Crystal & Method & Remark & Adatom–surface-atom exchange energy [eV] \\
\hline
a single Ir adatom on Cu(100) under 1.5% of biaxial tension & r²SCAN+rVV10 & - & -1.097 \\
single molybdenum adatom on Co(0001) whose surface layer is a quarter Pb & RPBE & the adatom is metastable, as it's lower once it enters or rearranges the surface; the added element's arrangement is assumed & -1.632 \\